Calculated properties

1. L-antimony(III) oxide fluoride, neutral interstitial hydrogen atom (H_i), vs. pure elements, 24 atoms/cell: SCAN (remark: doubtful: it includes the strain energy of another functional's geometry) E_form 1.49 eV
2. (0001)-oriented hcp nickel surface [P63/mmc], 6.1 Å slab: MEAM (force field) surface energy 1.60 J m⁻² [experiment: Ni (Fm-3m): mean surface energy = 1.9 J/m² (solid-vapour, near melting point)]
3. InN12Sc2Y9 [C2/m]: PBE cell volume per atom 14.1 Å³/atom
4. InO3Sc [R32]: PBE formation energy -2.52 eV per atom